Computed values

Calculations on hexagonal molybdenum(IV) sulfide (MoS2) in P63/mmc (polytype 2H, tensile axis [10-10], other σij = 0) with r²SCAN+rVV10 yield a length of the most stretched Mo–S bond at 0% tensile strain of 2.404 angstrom, a length of the most stretched Mo–S bond at 1% tensile strain of 2.412 angstrom, a length of the most stretched Mo–S bond at 2.5% tensile strain of 2.426 angstrom, a length of the most stretched Mo–S bond at 5% tensile strain of 2.450 angstrom, a length of the most stretched Mo–S bond at 7.5% tensile strain of 2.476 angstrom and a length of the most stretched Mo–S bond at 10% tensile strain of 2.505 angstrom.